monoclinic Cr2N (P2_1/c), (110) slab by r²SCAN → WF 4.38 eV [observed: Cr2N (P-31m): work function = 3.45 eV (film, ion-plasma coating, glow-discharge cleaned, contact potential difference)]
β-Ta (P42/mnm), (110) surface by r²SCAN → WF 4.20 eV [observed: Ta (Im-3m): work function = 4.8 eV (single crystal, (110) face, linear temperature fit extrapolated to 0 K, thermionic emission)]